Q: What does r2SCAN+rVV10 with PBEsol's Born charges and ε∞ give for a rutile TiO₂ supercell (8 formula units) with 1 Sn substituting for Ti ((110) film clamped to the lattice of RuO2, space group C2/m, the ideal rutile cell's axes a ≤ b, single domain at 0 K and fixed strain) (remark: this method missed its lab check; functionals disagree on whether it's polar; undoped rutile TiO2 comes out much too soft)?
A: The effective out-of-plane k value over ±1 MV/cm is 330, the out-of-plane induced polarization at 1 MV/cm is 29.14 μC cm⁻² and the capacitive energy density at 1 MV/cm (E ⊥ film plane) is 9.64 J/cm³.

Q: What does unimolecular rate theory on r2SCAN-D4//PBE0-D3(BJ) give for gaseous Sc(MeCp)3 (10 Pa mixed with 100 Pa of N₂) (remark: the same calculation in ωB97M-V missed its lab check on main-group rates; faster routes may be missing)?
A: The log10 of an upper bound on the total one-step unimolecular decomposition rate in s⁻¹ at 100 °C is -8.9, the log10 of an upper bound on the total one-step unimolecular decomposition rate in s⁻¹ at 200 °C is -4.4, the log10 of an upper bound on the total one-step unimolecular decomposition rate in s⁻¹ at 300 °C is -1.4, the log10 of an upper bound on the total one-step unimolecular decomposition rate in s⁻¹ at 400 °C is 0.8 and the lower-limit temperature for total one-step unimolecular decomposition at 0.01 s⁻¹ is 275 °C.

Q: What does HSE06-D3//r2SCAN+rVV10 give for MeNH2 adsorbed on α-cristobalite SiO2(101) with 4.9 single silanols per nm² (associative (non-dissociative) adsorption at 0.61 nm⁻²) (remark: the same calculation in r2SCAN+rVV10 missed its lab check)?
A: The E_ads (negative for stable adsorption) is -0.86 eV.

Task: estimate the ωB97M-V//ωB97X-D3(BJ) result for the gas-phase fragmentation [Se(SiH₃)₂]⁺ → [Se(SiH₃)]⁺ + SiH₃ (remark: not checked against measurements).
Answer: ΔE of dissociation at 0 K 3.59 eV

Task: estimate the HSE result for tantalum at an interstitial site in tungstenite (tungsten disulfide) [No. 194] (each chemical potential set to the energy per atom of the pure element) (remark: a lower state may be missing; a hybrid suits this metal reservoir poorly; not checked against measurements).
Answer: ΔHf (EF = E_VBM + Eg/2) 4.55 eV, energetically most favorable charge state, Fermi level halfway between VBM and CBM 2 e, E_f(q = +2, EF = E_VBM) 2.96 eV, E_f(q = 0, EF = E_VBM) 5.38 eV and E_f(q = -1, EF = E_VBM) 6.90 eV

Task: estimate the HSE result for chlorine at an interstitial site in magnesium aluminate spinel.
Answer: nearest-neighbour distance dNN of Cl (neighbour: O), charge +3 1.54 Å and nearest-neighbour distance dNN of Cl (neighbour: O), charge +1 1.61 Å

Task: estimate the HSE result for wurtzite GaN with Sc on 20.8% of the cation sites (stress-free, one quasi-random Ga38Sc10N48 cell) (remark: not checked against measurements).
Answer: ε⊥^S (static, E ⊥ c) 9.94 and c-axis static dielectric constant, strain-clamped 11.69

Task: estimate the r2SCAN + spin-orbit coupling + Boltzmann transport with a constant relaxation time result for SrPt3Al2 [P6/mmm] (r2SCAN structure) (remark: the same calculation in r2SCAN missed its lab check on Hall coefficients for a constant mean free path; so anisotropic that a polycrystal's value can lie far from the mean).
Answer: low-field ordinary Hall constant at 295 K for a field applied along the a direction (positive if hole-like) -0.320 ×10⁻¹⁰ m³/C, weak-field ordinary Hall constant at 295 K for a c-axis field (positive if hole-like) -4.08 ×10⁻¹⁰ m³/C and ordinary Hall coefficient R0 in the weak-field limit at 295 K, averaged over directions (negative for electron-like carriers) -1.57 ×10⁻¹⁰ m³/C

Q: What does LDA give for anatase TiO2 with 2 N for O and 1 O vacancy in 16 formula units (lowest arrangement found, stress-free, space group Pm, the ideal anatase cell's axes a ≤ b) (remark: not checked against measurements)?
A: The unit cell parameter a is 3.725 Å, the b lattice parameter is 3.751 Å, the cell length c is 9.604 Å, the volume per f.u. is 33.55 Å³ and the largest cell-angle deviation Δθ_max from 90° is 0.1 deg.

Task: estimate the r2SCAN+rVV10 result for the etch step (*N)2(*NH)HfF + H2O(g) → (*N)2HfF(OH)···*NH2 (H2O adding across the Hf-N back bond (to *NH); Hf in place of the reacting Si atom; the site also has a dative bond to *NH) on β-Si₃N₄(0001) with surface group densities of 6.0 nm⁻² for NH₂ and 6.0 nm⁻² for NH (1.50 nm² surface cell) (remark: not checked against measurements).
Answer: initial-state adsorption energy Ead (negative for binding) -0.82 eV and ΔE (separated reactants → product) -1.11 eV

Q: What does PBEsol ΔSCF on HSE06 geometries give for an added F atom (bonded to 2 In at 2.09 to 2.15 Å with an angle of 109°; 1.5 Å into the amorphous In2O3 from the interface) at an O vacancy with added 2 F (charge 0; 0.8 Å into the amorphous In2O3 from the interface) in a stack of amorphous HfO2 on amorphous In2O3 (remark: atoms' shifts narrowly missed their lab check; one small model of the interface)?
A: The F 1s binding energy relative to the valence band maximum of amorphous In₂O₃, calibrated to one measured peak is 682.83 eV.

Task: estimate the LDA result for w-Al₀.₆₇Sc₀.₃₃N:Y with Y at 12.5% of cation sites (zero external stress, random alloy modelled by one Al₂₆Sc₁₆Y₆N₄₈ SQS) (remark: the same calculation in r2SCAN+rVV10 missed its lab check).
Answer: basal-plane high-frequency permittivity ε∞,11, 3 ∥ c 5.77 and ε∞ (E ∥ c) 6.05

Q: What does LAK on r2SCAN geometries give for an O atom (bonded to 1 In and 2 Ga; 3.95 Å from the defect) at interstitial H (charge -1; as a hydroxyl; nearest metals Ga at 2.4 Å, Zn at 2.5 Å, Zn at 2.5 Å, Zn at 2.9 Å and Ga at 3.1 Å) in a-InGaZnO₄ (low density, 5.53 g/cc) (remark: such values missed their lab check; a learned potential made the glass; it may ionize in a larger cell; metals trap two of the electrons, and in HSE06 such forms are almost never as stable as charge +1; includes a lasting rearrangement of the glass)?
A: The ¹⁷O NMR quadrupolar coupling parameter C_Q is 3.72 MHz.

Task: estimate the LDA result for Hf₀.₅Zr₀.₅O₂ with the monoclinic P21/c structure, Y acceptors on 12.5% of the cation sublattice, O-site vacancies (3.12%) providing charge compensation (zero external stress, random alloy modelled by one Hf₁₄Zr₁₄Y₄O₆₂ SQS) (remark: not checked against measurements).
Answer: theoretical band-gap energy (counting any defect levels) 3.56 eV

Q: What does rev-vdW-DF2//r2SCAN+rVV10 give for the etch step *RhBr2 + *Br → RhBr3(g) (the Rh is an adatom, and takes Br from the terrace) on Rh(111) + 4.0 Br nm⁻² (terrace) (0.99 nm² surface cell) (remark: not checked against measurements; its electronic state is in doubt; r2SCAN+rVV10's magnetism here may be an artefact; the open-shell product is less sure; the product is barely a minimum)?
A: The energy to desorb the gaseous product is 4.32 eV.

Q: What does HSE06 on r2SCAN geometries give for an H atom (neighbours Ga at 1.54 Å (which has 3 O); nearest O at 2.46 and 2.53 Å) at interstitial H (charge -1; as H on metal; nearest metals Ga at 1.5 Å, Ga at 2.6 Å, Ga at 2.9 Å, In at 2.9 Å and In at 3.3 Å) in amorphous InGaO_x (In/Ga = 2/1) (remark: such values missed their lab check, which had only other elements; a learned potential made the glass; usually not the lowest form at this charge; includes a lasting rearrangement of the glass)?
A: The nuclear quadrupole coupling constant C_Q of ²H is 0.081 MHz and the EFG asymmetry parameter η is 0.04.